Compound & Space group & System & Method & Remark & Result \\
\hline
B1 ZrN & - & grain-boundary-free, perfectly rough surfaces (p = 0), orientationally averaged & PBEsol + a Boltzmann size-effect model & not checked against measurements; its bulk resistivity comes from a calculation that missed its lab check & thin-film resistivity at 295 K (5 nm thick) 17.2 μΩ cm; thin-film resistivity at 295 K (10 nm thick) 13.9 μΩ cm; thin-film resistivity at 295 K (20 nm thick) 12.3 μΩ cm; thin-film resistivity at 295 K (50 nm thick) 11.4 μΩ cm \\
one K atom on free-standing pristine monolayer 1H-WS2 & - & where it lands & r2SCAN+rVV10 & the spin state depends on the k-mesh & Hirshfeld moment of K 0.00 μB; net spin moment 1 μB \\
clean Si(001)-2×1 & - & band of the umbrella of SiH3 bonded to Si (one mode per cell) at the reacting site after the step SiH4(g) → SiH3* + H* (at the two atoms of one dimer (bare Si and bare Si)), 2.4 nm² cell & PBEsol & not checked against measurements; the product may have lower forms & infrared intensity (per cell, field normal to the surface) 110 km/mol \\
AlI2* → AlI* + I* on Al/Co-terminated CoAl(110) & - & - & RPBE//rev-vdW-DF2 & this method puts whole depositions too far uphill; a bond is so stretched that an adsorbate may be little more than its pieces & reaction energy (each species adsorbed separately) -0.21 eV \\
Mo(110) (clean surface) & - & reaction BuSH → C4H9S* + H* (BuSH = butanethiol), surface cell area 1.12 nm², p = 10 Pa & transition-state theory on rev-vdW-DF2//r2SCAN+rVV10 & this method missed its lab check on sticking probabilities; with estimated vibrations & Arrhenius activation energy of the reaction from the adsorbed state (250 °C) 0.13 eV; log10 of the rate constant of the reaction from the adsorbed state in s⁻¹ (250 °C) 11.1; log10 of the reverse rate constant in s⁻¹ (250 °C) -4.7; log10 of the reaction probability per collision (250 °C) 0.0 \\
ZrSiO4 & I41/amd & B migration by the interstitial mechanism, path: the lowest for long-range travel along one line, charge +3 & r2SCAN & not checked against measurements & migration barrier 0.53 eV; migration volume (positive if pressure raises the barrier) 1.8 Å³; slope of the migration barrier with tensile biaxial strain in the (001) plane -56 meV/%; slope of the migration barrier with tensile strain under uniaxial stress along [100] (minimum over orientations) -36 meV/%; slope of the migration barrier with tensile strain under uniaxial stress along [100] (maximum over orientations) -18 meV/% \\
wurtzite AlN with 16.7% Gd on the cation sublattice & - & (0001) thin film under -2% biaxial strain, one quasirandom Al40Gd8N48 supercell & r2SCAN+rVV10 & this method missed its lab check & electromechanical coupling kt² 4.1 % \\
Hf2Si2O5N2 in non-crystalline form & - & reaction Si-N + NH3 → Si-NH2 + H-N of one molecule with one Si-N bond, one representative scissile bond of 1.72 Å making angles of 109° and 128° at N, first shells: 2 O and 2 N around the attacked Si, 3 Si around the leaving N & PBE0-D3(BJ) on r2SCAN+rVV10 geometries & a learned potential made the glass & computed gap of the cell at Γ (before the molecule comes) 4.96 eV; computed gap of the cell at Γ (with the molecule beside it, before it reacts) 5.07 eV \\
α-cristobalite SiO2(101) with 4.9 single silanols per nm² & - & band of the O-H stretch of weakly hydrogen-bonded OH bonded to Hf and Si (one mode per cell) at the reacting site after the step O-HfCl3* + N2H4 → O-HfCl2(NHNH2)* + HCl (earlier: HfCl4 binds at O-H and loses Cl as HCl), 1.6 nm² cell & rev-vdW-DF2 & such values missed their lab check in r2SCAN+rVV10; the product may have lower forms & harmonic wavenumber 3492 cm-1 \\
GaN & - & potassium substitutional on gallium (K_Ga), -2 charge state, 1 × 10²⁰ defects per cm³, excluding scattering by free carriers, isotropic average & HSE06 (partly with r2SCAN force constants) + T-matrix and Boltzmann transport & the same calculation in r2SCAN missed its lab check on dopants that give free carriers; the defect's scattering is probably a little low & lattice thermal conductivity at 300 K (free paths limited by boundaries to 20 nm) 15.7 W/(m K); lattice thermal conductivity at 300 K (free paths limited by boundaries to 100 nm) 32.4 W/(m K); lattice thermal conductivity at 300 K (free paths limited by boundaries to 1000 nm) 55.6 W/(m K) \\
bare m-ZrO2(-111) surface & - & etch step SF6(g) → F (on 1 Zr) + F (on 2 Zr) + SF4 (on 1 Zr), where the SF4 is held only through its F, with no bond from its S to the surface (SF6 breaking its S-F bond), 1.33 nm² slab cell & transition-state theory on RPBE//r2SCAN+rVV10 & not checked against measurements; its electronic state is in doubt; the path was followed in a higher electronic state & log10 of the rate of crossing the barrier in s⁻¹ (from the gas at 1 Torr, per free site, 25 °C) -19.2; log10 of the rate of crossing the barrier in s⁻¹ (from the gas at 1 Torr, per free site, 250 °C) -9.1; log10 of the rate of crossing the barrier in s⁻¹ (from the gas at 1 Torr, per free site, 600 °C) -3.4 \\
amorphous Al2O3 film surface with an areal OH density of 7.2/nm² & - & reaction OH* + iPrOH → OiPr* + H2O (iPrOH = isopropanol), in-plane cell area 1.11 nm² & r2SCAN+rVV10 & not checked against measurements; one patch of a glass that a learned potential made; the slab has a lower form & reaction energy (from the separated reactants to the adsorbed products) -0.71 eV; reaction energy (from the separated reactants to the separated products) -0.10 eV; desorption energy of the gaseous product 0.61 eV \\
GaAs & F-43m & S on As's site at the perfect screw dislocation, Burgers vector 1/2⟨110⟩, line along ⟨110⟩, core structure: glide set, reconstructed with a double period, one defect per 16.0 Å of line & dielectric-dependent r2SCAN hybrid on r2SCAN geometries & the same calculation in r2SCAN missed its lab check in Si & binding energy to the dislocation (positive if they attract, Fermi level at mid-gap, charge -1 at the core and +1 in the bulk) 0.75 eV \\
amorphous mixed oxide of indium, gallium and zinc in the atomic proportions 10:1:1 & - & O atom (bonded to 2 In and 1 Zn; 3.83 Å from the defect) at an O vacancy (charge +2; the missing O was bonded to 3 In; nearest metals In at 1.9 Å, In at 2.2 Å, In at 2.6 Å, In at 3.5 Å and In at 3.7 Å) & r2SCAN & not checked against measurements; a learned potential made the glass; the structure isn't a minimum in HSE06; includes a lasting rearrangement of the glass; without the cell's charged background, about 0.2 eV higher per unit of positive charge; with the core hole its sign may differ & initial-state O 1s binding-energy shift (relative to its element's mean in the defect-free film) -0.61 eV; initial-state O 1s binding-energy shift (relative to the same atom without the defect) -0.48 eV \\
wurtzite GaN with 16.7% Gd on the cation sublattice & - & stress-free, Ga40Gd8N48 SQS supercell, one configuration & r2SCAN+rVV10 & not checked against measurements & longitudinal sound speed along c at open circuit 6.75 km/s \\
amorphous mixed oxide of indium, gallium and zinc in the atomic proportions 1:3:6 & - & O atom (bonded to 2 In and 2 Zn; 3.93 Å from the defect) at an O vacancy holding two H (charge +2; as one H on metal and a hydroxyl; the missing O was bonded to 1 In, 1 Ga and 2 Zn; nearest metals Ga at 1.9 Å, Zn at 2.0 Å, Zn at 2.2 Å, In at 3.1 Å and Ga at 3.5 Å) & r2SCAN & such values missed their lab check; a learned potential made the glass; the sign means little, as η is near 1 & quadrupole coupling C_Q of ¹⁷O -1.38 MHz; field-gradient asymmetry η 0.90 \\